1. Sc5Ru4Ga in P4/mmm, neutral vacant Ru site (Va_Ru) (site 2 of 2), 40-atom supercell, referenced to the pure elements: DFT (PBEsol) formation energy 1.14 eV
2. HgZn2S3 in Pmm2, neutral S vacancy (site 3 of 4), 48-atom cell, from the pure elements: WC formation energy 2.37 eV
3. GeSi4O10 in F222, neutral O vacancy (site 1 of 3), 30-atom cell, from the pure elements: DFT (r2SCAN) (remark: doubtful: two programs disagree under PBEsol) formation energy 4.73 eV
4. ordered In0.375Al0.625P0.75Sb0.25 in Cm, neutral Cu at an interstitial site (Cu_i), 48-atom supercell, referenced to the pure elements: DFT (r2SCAN) (remark: doubtful: a label or description may not fit the structure that was computed) formation energy 1.51 eV
5. CuMn2InSe4 in I-42m, neutral Cu on the Se site (Cu_Se), 32-atom supercell, referenced to the pure elements: DFT (PBEsol) formation energy 3.05 eV
6. ordered In0.6Ga0.4P in Imm2, neutral Cu at an interstitial site (Cu_i), 30-atom supercell, referenced to the pure elements: hybrid DFT (HSE06) (remark: doubtful: it includes the strain energy of another functional's geometry) formation energy 2.11 eV
7. Ga4NP2As in P-4m2, neutral vacant As site (Va_As), 32-atom supercell, referenced to the pure elements: DFT (r2SCAN) formation energy 3.01 eV
8. HfCoNi4 in F-43m, neutral vacant Co site (Va_Co), 24-atom supercell, referenced to the pure elements: DFT (LDA) (remark: doubtful: it includes the strain energy of another functional's geometry) formation energy 1.21 eV
9. Cs2InCrBr6 in Fm-3m, neutral vacant Br site (Va_Br), 30-atom supercell, referenced to the pure elements: DFT (r2SCAN) (remark: not the ground state) formation energy 1.88 eV
10. Zr5Pb3 in P63/mcm, neutral Pb vacancy, 32-atom cell, Pb-rich: PET-OMAD-S (machine-learned potential) formation energy 2.83 eV
11. NaSr2Ta3O9 in P-3m1, neutral vacant Ta site (Va_Ta) (site 2 of 2), 30-atom supercell, referenced to the pure elements: DFT (r2SCAN) formation energy 5.46 eV
12. Hf3TaNb3C7 in Cm, neutral vacant Hf site (Va_Hf) (site 3 of 3), 42-atom supercell, referenced to the pure elements: rev-vdW-DF2 (remark: doubtful: it includes the strain energy of another functional's geometry) formation energy 7.06 eV
13. Mg3HfZr12 in P4/mmm, neutral Zr vacancy (site 4 of 5), 32-atom cell, from the pure elements: MACE-MPA-0 (machine-learned potential) formation energy 2.14 eV
14. Ti5Pd in P4/mmm, neutral Ti on the Pd site (Ti_Pd), Ti-rich limit, 24-atom supercell: r²SCAN+SOC (remark: doubtful: it includes the strain energy of another functional's geometry) formation energy 1.14 eV
15. VPt12Au3 in P4/mmm, neutral vacant Pt site (Va_Pt) (site 2 of 5), 32-atom supercell, referenced to the pure elements: DFT (PBEsol) formation energy 0.91 eV
16. Sc2VRh5B2 in P4/mbm, neutral Sc on the Rh site (Sc_Rh) (14-fold site), 40-atom supercell, referenced to the pure elements: MACE-MPA-0 (machine-learned potential) formation energy 1.51 eV
17. Mg2MnAu9 in P4/mmm, neutral Au vacancy (site 1 of 4), 24-atom cell, from the pure elements: DFT (PBEsol) formation energy 0.90 eV
18. ordered Ge0.375Si0.625 in I-42m, neutral vacant Si site (Va_Si) (next to 4 Si), Ge-rich limit, 64-atom supercell: DFT (LDA) (remark: doubtful: it includes the strain energy of another functional's geometry) formation energy 3.59 eV
19. Hf4GaSnN2 in P-6m2, neutral Ga-on-Hf antisite (site 1 of 2), 32-atom cell, from the pure elements: DFT (PBEsol) (remark: doubtful) formation energy 3.36 eV
20. YNiB4 in I4/mmm, neutral vacant Y site (Va_Y) (site 2 of 2), 24-atom supercell, referenced to the pure elements: r²SCAN-L (remark: doubtful: it includes the strain energy of another functional's geometry) formation energy 4.72 eV
21. ordered In0.875Ga0.125P0.75As0.25 in Pm, neutral vacant As site (Va_As) (next to 2 Ga and 2 In), 32-atom supercell, referenced to the pure elements: DFT (r2SCAN) formation energy 2.93 eV
22. Sc4InBiN2 in P-6m2, neutral vacant In site (Va_In), 32-atom supercell, referenced to the pure elements: DFT (PBEsol) formation energy 2.22 eV
23. Mg3Zr in P4/mmm, neutral Kr at an interstitial site (Kr_i), Zr-rich limit, 48-atom supercell: hybrid DFT (HSE06) (remark: doubtful: it includes the strain energy of another functional's geometry) formation energy 6.39 eV
24. Ca2Ir4Ga3Sn in P-4m2, neutral Ca-on-Ga antisite (4-fold site), 30-atom cell, from the pure elements: DFT (PBEsol) formation energy 0.61 eV
25. La3VAlS7 in P63, neutral Al-on-La antisite, 24-atom cell, from the pure elements: DFT (PBEsol) (remark: not the ground state) formation energy 4.35 eV
26. BaPbOsO6 in P312, neutral Xe at an interstitial site (Xe_i), 27-atom supercell, referenced to the pure elements: mBEEF formation energy 2.44 eV
27. SnGe3 in Cmcm, neutral Sn vacancy, 32-atom cell, Ge-rich: DFT (PBEsol) formation energy 2.56 eV
28. Ti4AuC2Sb in P-6m2, neutral Au vacancy, 32-atom cell, from the pure elements: TM (remark: doubtful: it includes the strain energy of another functional's geometry) formation energy 2.04 eV
29. ordered Pb3SnSe3.5Te0.5 in Pm, neutral Sn on the Pb site (Sn_Pb) (site 3 of 6), 32-atom supercell, referenced to the pure elements: r²SCAN+SOC (remark: doubtful: it includes the strain energy of another functional's geometry) formation energy 0.31 eV
30. Sr2MgPt4Ga3 in P-4m2, neutral Pt on the Mg site (Pt_Mg), 40-atom supercell, referenced to the pure elements: DFT (PBEsol) formation energy 0.69 eV
31. ordered Sn0.6Ge0.4Se2 in P-1, neutral Ge on the Sn site (Ge_Sn) (site 2 of 2), 30-atom supercell, referenced to the pure elements: HSE06+D3(BJ) (remark: doubtful: it includes the strain energy of another functional's geometry) formation energy 1.01 eV
32. MgV2ZrO6 in R3, neutral F at an interstitial site (F_i), 40-atom supercell, referenced to the pure elements: hybrid DFT (HSE06) (remark: doubtful: it includes the strain energy of another functional's geometry) formation energy -0.70 eV